Simulation summary

| crystal | symmetry | case | method | remark | result |
|---|---|---|---|---|---|
| SrMnZnSb | P4/nmm, no. 129 | - | MACE-MPA-0 (machine-learned potential) | not the ground state; doubtful: it relaxed to a cell whose proportions differ from the given one's by over 8% | lowest zone-centre optic mode frequency (negative when imaginary) 35.49 cm⁻¹ |
| MgHg₅S₆ | C222, no. 21 | - | PBEsol | - | arithmetic mean of the Voigt and Reuss shear moduli 15.82 GPa; VRH Young's modulus 43.58 GPa; polycrystalline Poisson's ratio ν (Hill average) 0.378; longitudinal sound speed in the polycrystalline material 3.452 km/s; isotropic aggregate VS 1.530 km/s; Debye characteristic temperature from elastic data 175.9 K |
| Zr₂MnIn | P4/mmm, no. 123 | pressure: 7.5 GPa | PBEsol+SOC | - | magnetic moment per atom 0.69 μB per atom |
| Ga₃Se₂S | P3m1, no. 156 | pressure: 3 GPa | r2SCAN+D3(BJ) | - | arithmetic mean of the Voigt and Reuss shear moduli 30.76 GPa; VRH Young's modulus 78.02 GPa; second-order elastic constant C11 130.7 GPa; second-order elastic constant C12 40.39 GPa; second-order elastic constant C13 27.60 GPa |
| CaSbO3 | R-3 | - | rev-vdW-DF2 | - | calculated band-gap energy 0.00 eV |
| NiPd₂Sn₄ | Cm, no. 8 | - | r2SCAN+rVV10 | doubtful: it includes the strain energy of another functional's geometry | ΔEf -0.37 eV/atom |
| Na₂LaYSe₄ | P2/m, no. 10 | - | HSE06 | - | ΔEf -1.95 eV/atom |
| Sr₂Ni₂SiGe₅ | Amm2, no. 38 | - | PBEsol | - | ΔEf -0.52 eV/atom |
| BaAl₂Hf₂O₈ | P3̄, no. 147 | - | SevenNet-l3i5 (machine-learned potential) | - | arithmetic mean of the Voigt and Reuss shear moduli 24.58 GPa; VRH Young's modulus 65.22 GPa; second-order elastic constant C11 108.3 GPa; second-order elastic constant C12 50.56 GPa; second-order elastic constant C13 41.83 GPa; second-order elastic constant C33 85.72 GPa |
| Ru₂AgSn₄ | R3̄m, no. 166 | - | PBEsol | - | ΔEf -0.02 eV/atom |
| Hf₂NbTe₆ | P3̄1c, no. 163 | - | PET-OMat-S (machine-learned potential) | doubtful: it includes the strain energy of another functional's geometry | relative energy vs. the P3̄1m ordering with 67% heteroatomic pairs -0.406 meV/atom |
| Al₃Cu₄ | I4/mmm, no. 139 | [001] axis strained uniaxially by -1% | PBEsol | - | volume 12.7 Å^3/atom |